DFT results

formula, symmetry, case, theory, remark, result
sapphire (alumina), -, "germanium dopant on an aluminum site (Ge_Al), charge 0, spin 1/2, about C3 symmetry, nucleus: Ge with 6 O at 1.97 to 2.12 Å, part of the defect and with the most spin", PBEsol on HSE06 geometries, this charge is never the stable one, ⁷³Ge quadrupolar coupling constant -12.2 MHz; spin density integrated over the atom's Voronoi cell 0.362 electrons
rutile germanium dioxide, -, "germanium vacancy (V_Ge), charge -3, spin 1/2, about C1 symmetry, nucleus: Ge with 6 O at 1.74 to 1.97 Å, 1.91 Å from the atom with the most spin", hybrid DFT (HSE06), -, ⁷³Ge quadrupolar coupling constant 36.5 MHz; EFG asymmetry (Vxx − Vyy)/Vzz 0.19; spin density integrated over the atom's Voronoi cell -0.008 electrons; spin-up minus spin-down s occupation in the atom's PAW sphere -0.004 electrons; PAW-sphere p spin population of the atom -0.008 electrons; d contribution to the site's PAW-sphere spin magnetisation -0.001 electrons
quartz (silica), P3221, "nitrogen dopant on an oxygen site paired with a germanium dopant on a silicon site (N_O–Ge_Si), charge 0, spin 1/2, about C1 symmetry, nucleus: Ge with 3 O at 1.73 Å and 1 N at 1.80 Å, part of the defect, 1.8 Å from the atom with the most spin", DD-PBE0 on HSE06 geometries, -, ⁷³Ge quadrupolar coupling constant 22.4 MHz; spin density integrated over the atom's Voronoi cell 0.002 electrons
gallium nitride (GaN), -, "germanium dopant on a nitrogen site (Ge_N), charge +1, spin 1, about C3v symmetry, nucleus: Ge with 4 Ga at 2.26 to 2.35 Å, part of the defect and with the most spin", PBEsol on HSE06 geometries, -, ⁷³Ge quadrupolar coupling constant 111 MHz; spin density integrated over the atom's Voronoi cell 0.716 electrons